First-principles data

Within r2SCAN+rVV10, Sn$_{6}$SbTe$_{3}$Se$_{2}$ [C2/m] is found to have a V$_{zz}$(Sb) of -4.27 ×10²¹ V/m², an EFG asymmetry parameter η at the Sb site of 0.72, a Sb NQCC (absolute value) of 56.1 MHz, a Sb NQR frequency ν$_{NQR}$ (highest line) of 15.5 MHz, a V$_{zz}$(Se) of -1.67 ×10²¹ V/m² and an EFG asymmetry parameter η at the Se site of 0.52.
Within r²SCAN, HfZr$_{2}$Ni$_{4}$Si$_{4}$ [Immm] is found to have a V$_{zz}$(Hf) of 4.79 ×10²¹ V/m², an EFG asymmetry parameter η at the Hf site of 0.26, a Hf NQCC (absolute value) of 391 MHz, a Hf NQR frequency ν$_{NQR}$ (highest line) of 83.1 MHz, a V$_{zz}$(Zr) of -4.09 ×10²¹ V/m² and an EFG asymmetry parameter η at the Zr site of 0.88.
Mo$_{3}$SCl$_{7}$ [P3m1] was studied in r2SCAN+U+rVV10, where its V$_{zz}$(Mo) equals 1.34 ×10²¹ V/m², its EFG asymmetry parameter η at the Mo site equals 0.52, its Mo NQCC (absolute value) equals 0.711 MHz, its Mo NQR frequency ν$_{NQR}$ (highest line) equals 0.204 MHz, its V$_{zz}$(S) equals -4.08 ×10²¹ V/m² and its EFG asymmetry parameter η at the S site equals 0.14.
Within r²SCAN, YSc$_{2}$Cu$_{4}$Ge$_{4}$ [Immm] is found to have a V$_{zz}$(Cu) of -1.14 ×10²¹ V/m², an EFG asymmetry parameter η at the Cu site of 0.82, a Cu NQCC (absolute value) of 6.08 MHz and a Cu NQR frequency ν$_{NQR}$ (highest line) of 3.37 MHz.
Within r²SCAN, Mg$_{2}$ScO$_{2}$(PO$_{4}$) [C2/c] is found to have a V$_{zz}$(Mg) of -2.21 ×10²¹ V/m², an EFG asymmetry parameter η at the Mg site of 0.74, a Mg NQCC (absolute value) of 10.7 MHz, a Mg NQR frequency ν$_{NQR}$ (highest line) of 2.94 MHz, a V$_{zz}$(Sc) of -9.78 ×10²¹ V/m² and an EFG asymmetry parameter η at the Sc site of 0.53.
C$_{20}$H$_{16}$Cl$_{2}$N$_{2}$O$_{4}$Zn$_{2}$ [P$\bar{1}$] was studied in r2SCAN+rVV10, where its V$_{zz}$(N) equals -5.67 ×10²¹ V/m², its EFG asymmetry parameter η at the N site equals 0.02, its N NQCC (absolute value) equals 2.80 MHz, its N NQR frequency ν$_{NQR}$ (highest line) equals 2.12 MHz, its V$_{zz}$(Zn) equals 4.01 ×10²¹ V/m² and its EFG asymmetry parameter η at the Zn site equals 0.28.
CaScAl [P6$_{3}$/mmc] was studied in r²SCAN, where its V$_{zz}$(Ca) equals 0.04 ×10²¹ V/m², its V$_{zz}$(Sc) equals 0.64 ×10²¹ V/m², its EFG asymmetry parameter η at the Sc site equals 0.00, its Sc NQCC (absolute value) equals 3.41 MHz, its Sc NQR frequency ν$_{NQR}$ (highest line) equals 0.730 MHz and its V$_{zz}$(Al) equals 1.53 ×10²¹ V/m².
Within r2SCAN+rVV10, GeO [Imm2] is found to have a V$_{zz}$(Ge) of -16.8 ×10²¹ V/m², an EFG asymmetry parameter η at the Ge site of 0.25, a Ge NQCC (absolute value) of 79.5 MHz, a Ge NQR frequency ν$_{NQR}$ (highest line) of 13.2 MHz, a V$_{zz}$(O) of -8.62 ×10²¹ V/m² and an EFG asymmetry parameter η at the O site of 0.18.
Within r²SCAN, Ti$_{2}$NiPtGa$_{2}$ [P$\bar{6}$m2] is found to have a V$_{zz}$(Ti) of -3.71 ×10²¹ V/m², an EFG asymmetry parameter η at the Ti site of 0.03, a Ti NQCC (absolute value) of 22.2 MHz, a Ti NQR frequency ν$_{NQR}$ (highest line) of 4.75 MHz, a V$_{zz}$(Ni) of 2.32 ×10²¹ V/m² and an EFG asymmetry parameter η at the Ni site of 0.05.
CoNiZn$_{2}$ [I4/mmm] was studied in r²SCAN, where its V$_{zz}$(Co) equals -0.57 ×10²¹ V/m², its EFG asymmetry parameter η at the Co site equals 0.00, its Co NQCC (absolute value) equals 5.78 MHz, its Co NQR frequency ν$_{NQR}$ (highest line) equals 1.24 MHz, its V$_{zz}$(Ni) equals 2.36 ×10²¹ V/m² and its EFG asymmetry parameter η at the Ni site equals 0.00.
Within r2SCAN+rVV10, NaEu$_{2}$Se$_{3}$ [Immm] is found to have a V$_{zz}$(Na) of -0.37 ×10²¹ V/m², an EFG asymmetry parameter η at the Na site of 0.27, a Na NQCC (absolute value) of 0.926 MHz, a Na NQR frequency ν$_{NQR}$ (highest line) of 0.469 MHz, a V$_{zz}$(Eu) of -0.77 ×10²¹ V/m² and an EFG asymmetry parameter η at the Eu site of 0.60.
Sr$_{2}$SnS$_{5}$ [P2$_{1}$2$_{1}$2] was studied in r²SCAN, where its V$_{zz}$(Sn) equals -15.7 ×10²¹ V/m² and its EFG asymmetry parameter η at the Sn site equals 0.35.
C$_{9}$H$_{6}$O$_{3}$OsTe [P2$_{1}$/c] was studied in r2SCAN+rVV10, where its V$_{zz}$(Te) equals 46.0 ×10²¹ V/m² and its EFG asymmetry parameter η at the Te site equals 0.74.
Ca2ScRh4As3 [P-4m2] was studied in r²SCAN, where its V$_{zz}$(Ca) equals 0.95 ×10²¹ V/m², its EFG asymmetry parameter η at the Ca site equals 0.27, its Ca NQCC (absolute value) equals 0.934 MHz, its Ca NQR frequency ν$_{NQR}$ (highest line) equals 0.199 MHz, its V$_{zz}$(Sc) equals 1.55 ×10²¹ V/m² and its EFG asymmetry parameter η at the Sc site equals 0.00.
Fr2NaRh3F12 [R-3m] was studied in r²SCAN, where its V$_{zz}$(Rh) equals -11.8 ×10²¹ V/m² and its EFG asymmetry parameter η at the Rh site equals 0.01.
Rb2TiCl5F [I4mm] was studied in r2SCAN+rVV10, where its V$_{zz}$(Rb) equals 1.85 ×10²¹ V/m², its EFG asymmetry parameter η at the Rb site equals 0.14, its Rb NQCC (absolute value) equals 5.99 MHz, its Rb NQR frequency ν$_{NQR}$ (highest line) equals 3.00 MHz, its V$_{zz}$(Ti) equals -4.67 ×10²¹ V/m² and its EFG asymmetry parameter η at the Ti site equals 0.00.